We ran r2SCAN+rVV10 on K2Sc2PaSe6 [No. 12] and found that its volume is 29.2 Å³ per atom.
When MgZrCo4 [No. 216] is calculated with r2SCAN, the volume is 13.5 Å³ per atom.
When CaYIn [No. 156] is calculated with r2SCAN, the volume is 29.5 Å³ per atom.
We ran r2SCAN on Ba5Mg19Si12 [No. 189] and found that its volume is 23.1 Å³ per atom.
When Sr5Ca7 [No. 25] is calculated with r2SCAN, the volume is 48.5 Å³ per atom.
We ran r2SCAN on K2ErIO6 [R-3m] and found that its volume is 15.4 Å³ per atom.
When La2Cu4GaSn3 [No. 115] is calculated with r2SCAN, the volume is 20.6 Å³ per atom.
We ran r2SCAN on La2CdGeO6 [No. 148] and found that its volume is 13.0 Å³ per atom.